{"compound": "CaAuSb", "space_group": "P63/mmc", "system": "(10-13) surface", "method": "r2SCAN+rVV10", "work function [eV]": 3.3}
{"compound": "Mn2Pd3Sn", "space_group": "C2/m", "system": "(102) surface", "method": "r²SCAN", "work function [eV]": 4.4}
{"compound": "Mn5Co2", "space_group": "C2/m", "system": "(31-1) surface", "method": "r²SCAN", "work function [eV]": 4.6}
{"compound": "(116)-oriented B2 Co2 Hf1 surface", "space_group": "I4/mmm", "system": "NM calculation", "method": "r²SCAN", "work function [eV]": 4.2}
{"compound": "Fe2Be", "space_group": "I4/mcm", "system": "(310) surface", "method": "r²SCAN", "work function [eV]": 4.3}
{"compound": "(121)-oriented Al1 Nb1 Ni1 surface", "space_group": "Imma", "method": "r²SCAN", "work function [eV]": 4.3}
{"compound": "ThSi", "space_group": "Pnma", "system": "(001) surface", "method": "r²SCAN", "work function [eV]": 3.1}
{"compound": "(102)-oriented Au1 Nb1 surface", "space_group": "P4/nmm", "method": "r²SCAN", "work function [eV]": 4.3}
{"compound": "(10-12)-oriented Al3 N1 Zr5 surface", "space_group": "P63/mcm", "method": "LDA", "work function [eV]": 4.2}
{"compound": "(121)-oriented Ir1 Zr4 surface", "space_group": "I4/m", "method": "r²SCAN", "work function [eV]": 4.0}
{"compound": "(221)-oriented A15 Mo3Ir surface", "method": "LDA", "work function [eV]": 4.7}
{"compound": "(116)-oriented Al2 Au7 Mg1 surface", "space_group": "I4/mmm", "method": "r²SCAN", "work function [eV]": 4.7}
{"compound": "(100)-oriented Al1 W2 surface", "space_group": "P42/mnm", "method": "r²SCAN", "work function [eV]": 4.7}
{"compound": "(100)-oriented C15 ScNi2 surface", "system": "NM calculation", "method": "r²SCAN", "work function [eV]": 3.7}
{"compound": "Gd2Rh2Hg", "space_group": "P4/mbm", "system": "(201) surface", "method": "r2SCAN+rVV10", "work function [eV]": 3.4}
{"compound": "(001)-oriented As2 Ga2 K3 surface", "space_group": "Immm", "method": "r²SCAN", "work function [eV]": 1.6}
{"compound": "(201)-oriented Ni1 Re1 surface", "space_group": "P4/mmm", "method": "r²SCAN", "work function [eV]": 5.0}
{"compound": "A15 Mo3Sn", "space_group": "Pm-3n", "system": "(110) surface", "method": "r²SCAN", "work function [eV]": 4.5}
{"compound": "(11-20)-oriented Co3 Ni2 Y1 surface", "space_group": "P6/mmm", "method": "r²SCAN", "work function [eV]": 3.9}
{"compound": "(102)-oriented Cd3 Ni1 surface", "space_group": "P42/mnm", "system": "NM calculation", "method": "r²SCAN", "work function [eV]": 3.9}
{"compound": "(130)-oriented O2 Zn1 Zr4 surface", "space_group": "Cmcm", "method": "r²SCAN", "work function [eV]": 3.5}
{"compound": "(001)-oriented Al1 Gd2 Ni2 surface", "space_group": "Immm", "method": "r²SCAN", "work function [eV]": 2.3}
{"compound": "PrSn2", "space_group": "Cmmm", "system": "(151) surface", "method": "r2SCAN+rVV10", "work function [eV]": 3.6}
{"compound": "LaNi4Si", "space_group": "Cmmm", "system": "(201) surface, no spin", "method": "r²SCAN", "work function [eV]": 3.7}